Crystal; System; Theory; Remark; Result
O-covered Mo(110) (2×1, 0.5 ML, threefold hollows); band of the N-H stretch of NH bonded to two Mo and N (one mode per cell) at the reacting site after the step N2H4 → NHNH2* + H* (N2H4 dissociates at a bond to H), cell area 1.1 nm²; rev-vdW-DF2; "not checked against measurements; the product may have lower forms"; surface-normal component of the infrared intensity per cell 1.4 km/mol
hydroxylated α-cristobalite SiO2(101) (single silanols, 4.9 OH/nm²); "band of the wag of CH2 bonded to C and N (mixed with the umbrella of CH3 bonded to C; the lower in wavenumber of 2 such; one mode per cell) at the reacting site after the step O-H* + SiMe3(NEt2) → O-SiMe2(NEt2)* + CH4, cell area 1.6 nm²"; GGA-PBEsol; "not checked against measurements; the product may have lower forms"; surface-normal component of the infrared intensity per cell 36 km/mol
NH2/NH-terminated amorphous Si3N4 (4.3 NH2/nm², 4.3 NH/nm²); "band of the antisymmetric Si-C stretch of CH3 bonded to Si (mixed with the antisymmetric Si-N stretch of N bonded to three Si; the higher in wavenumber of 2 such; one mode per cell) at the reacting site after the step N-H* + SiMe3(NMe2) → N-SiMe3* + HNMe2, cell area 1.2 nm²"; rev-vdW-DF2; "not checked against measurements; one small patch, and a learned potential made the glass; the product may have lower forms; less sure, as it couples to atoms that were held"; surface-normal component of the infrared intensity per cell 0.5 km/mol
hydroxylated monoclinic HfO2(-111), with 2.3 terminal OH and 2.3 bridging OH per nm²; "band of the bend of OH bonded to two Hf (the 3rd highest in wavenumber of 3 such; one mode per cell) at the reacting site after the step O-H* + HfCl4 → O-HfCl3* + HCl, 1.3 nm² cell"; r2SCAN+rVV10; "not checked against measurements; the product may have lower forms"; surface-normal component of the infrared intensity per cell 71 km/mol
clean Si(111)-2×2 with adatoms; "band of the symmetric Si-Cl stretch of Cl bonded to Si (mixed with the Si-Si stretch of SiH bonded to two Cl and Si; one mode per cell) at the reacting site after the step SiH2Cl2(g) → SiHCl2* + H* (at an adatom and the nearest rest atom (bare Si and bare Si)), cell area 1.5 nm²"; rev-vdW-DF2; "not checked against measurements; the product may have lower forms"; surface-normal component of the infrared intensity per cell 11 km/mol
amorphous InGaZnO4 with 6.9 OH per nm²; "band of the Ga-O stretch of OH bonded to Ga (mixed with the bend of OH bonded to two Zn; the lower in wavenumber of 2 such; 2 modes per cell) at the reacting site before the step O-H* + MoO2Cl2 → O-MoO2Cl* + HCl, 1.2 nm² cell"; GGA-PBEsol; "not checked against measurements; one small patch, and a learned potential made the glass; rough, from few k-points"; IR intensity per cell summed over both in-plane directions 43 km/mol